Calculated properties

Within HSE06 ΔSCF on r2SCAN+rVV10 geometries, a C atom (in C6H15O6Si; bonded to 3 H and C; one of 3 alike) of the adsorbed product of the step O-Si(OEt)3* + O3 → O-Si(OEt)2(OCHMe-OOOH)* (earlier: Si(OEt)4 binds at O-H and loses OEt as EtOH) on α-cristobalite SiO2(101) surface with 4.9 single silanol groups per nm² (θ = 0.61 nm⁻²) (remark: its lab check passed, but had no case like this; the product may have lower forms) is found to have a core-level C 1s binding energy (from the vacuum level of the adsorbate-free surface, calibrated to one measured line) of 290.76 eV.
A C atom (in a molecule with no bond to the surface; bonded to 2 H, N and C; C-N 1.46 Å, C-C 1.53 Å; one of 5 alike) of intact adsorbed Ta(NtBu)(NEt2)3 on β-Si3N4(0001) with 6.0 NH2 and 6.0 NH per nm² (coverage 0.67 per nm²) was studied in r2SCAN ΔSCF on r2SCAN+rVV10 geometries (remark: its lab check passed, but had no case like this), where its core-level C 1s binding energy (from the vacuum level of the adsorbate-free surface, calibrated to one measured line) equals 290.25 eV.
Within r2SCAN ΔSCF on r2SCAN+rVV10 geometries, a C atom (in C4H10Al; bonded to 3 H and C; C-C 1.55 Å) of reacted AlEt3 (split into C4H10Al (on Al and N) and C2H5 (on Al)) on clean (10-10) surface of AlN (θ = 1.08 nm⁻²) (remark: its lab check passed, but had no case like this; other products may be lower) is found to have a core-level C 1s binding energy (from the vacuum level of the adsorbate-free surface, calibrated to one measured line) of 289.97 eV.
Within RPBE ΔSCF on r2SCAN+rVV10 geometries, a C atom (bonded to H and C, and to 2 Ru of the surface; one of 2 alike) of intact adsorbed C2H2 on Ru(0001), with a quarter layer of O in hcp hollows (2×2) (coverage 0.99 per nm²) is found to have a core-level C 1s binding energy (from the Fermi level, calibrated to one measured line) of 283.46 eV.
A C atom (bonded to 3 H and Al) of intact adsorbed AlMe2(OiPr) on bare monoclinic HfO2(-111) (coverage 0.76 per nm²) was studied in HSE06 ΔSCF on r2SCAN+rVV10 geometries (remark: its lab check passed, but had no case like this), where its core-level C 1s binding energy (from the vacuum level of the adsorbate-free surface, calibrated to one measured line) equals 288.54 eV.
A C atom (bonded to 2 H, N and C) of intact adsorbed HNEtMe on bare Rh(111) (coverage 1.01 per nm²) was studied in r2SCAN ΔSCF on r2SCAN+rVV10 geometries (remark: its lab check passed, but had no case like this), where its core-level C 1s binding energy (from the Fermi level, calibrated to one measured line) equals 285.72 eV.
Within r2SCAN ΔSCF on r2SCAN+rVV10 geometries, a C atom (bonded to O, and to O and Zn of the surface) of intact adsorbed CO on hydroxylated wz-ZnO(0001) (5.6 μ-OH nm⁻²) (θ = 0.92 nm⁻²) (remark: the slab has an unscreened polarization field; the slab's own field lowers the top's lines by roughly 0.2 eV against the substrate's; a bond of the surface opens) is found to have a core-level C 1s binding energy (from the vacuum level of the adsorbate-free surface, calibrated to one measured line) of 289.99 eV.
Within PBEsol ΔSCF on r2SCAN+rVV10 geometries, a C atom (in CH3; bonded to 3 H, and to Pt of the surface) of the adsorbed product of the step GaMe3 → GaMe2* + Me* on bare Pt(111) (coverage 0.94 per nm²) (remark: its lab check passed, but had no case like this; the program warned about the relaxation's electronic state; the product may have lower forms) is found to have a core-level C 1s binding energy (from the Fermi level, calibrated to one measured line) of 283.00 eV.
Within HSE06 ΔSCF on r2SCAN+rVV10 geometries, a C atom (bonded to 3 H and Al; one of 3 alike) of intact adsorbed AlMe3 on Si(100)(2×1) with 0.5 ML NH2 and 0.5 ML H paired on each dimer, with NH2 confined to one side of the row (θ = 0.85 nm⁻²) (remark: its lab check passed, but had no case like this) is found to have a core-level C 1s binding energy (from the vacuum level of the adsorbate-free surface, calibrated to one measured line) of 287.10 eV.
Within HSE06 ΔSCF on r2SCAN+rVV10 geometries, a C atom (bonded to 3 H and Si; one of 3 alike) of intact adsorbed SiMe3(OMe) on hydroxylated monoclinic ZrO2(-111) surface (4.5 bridging OH/nm²) (θ = 0.75 nm⁻²) (remark: its lab check passed, but had no case like this; a bond of the surface opens) is found to have a core-level C 1s binding energy (from the vacuum level of the adsorbate-free surface, calibrated to one measured line) of 289.59 eV.